MgZnO<sub>2</sub> (P4/mmm)
functional: DFT (LDA)
remark: without LO-TO splitting
ω<sub>max</sub>(Γ): 517 cm⁻¹

ZrTiSnSe<sub>6</sub>, atomically thin sheet, in-plane ε<sub>xx</sub> = ε<sub>yy</sub> = -1.2%
functional: DFT-HSE06
calculated direct band gap: 1.186 eV

In<sub>4</sub>AlN<sub>3</sub>Sb<sub>2</sub> (Cm)
functional: DFT-PBE
N(E) within ~0.2 eV of E<sub>F</sub>: 0.250 states/eV per atom

Al<sub>2</sub>NP (P3m1)
functional: PBE+D3(BJ)
N(E) within ~0.2 eV of E<sub>F</sub>: 0.260 states/eV per atom

SnPtSe<sub>4</sub>, atomically thin sheet, in-plane ε<sub>xx</sub> = ε<sub>yy</sub> = -1.5%
functional: DFT-PBE
avg. NN distance r<sub>NN</sub>: 2.560 Å
thickness between the outermost atoms: 3.068 Å
shortest bond length from Se to its first coordination sphere: 2.530 Å
longest Se bond length in the first coordination shell: 2.718 Å

SnPtS<sub>4</sub> (C2/m), biaxially strained by +2% in the (100) plane
functional: PBE+D3(BJ)
V/N: 20.6 A^3/atom

MgZnW<sub>2</sub>O<sub>8</sub> (P2), biaxially strained by +1% in the (001) plane
functional: DFT-r2SCAN
calculated direct band gap: 3.495 eV

CuPt (P4/mmm), shear strain of +0.75% between the [100] and [001] directions
functional: SevenNet-l3i5 (machine-learned potential)
total energy per atom referenced to zero strain: 0.251 meV per atom
stress in shear: 0.779 GPa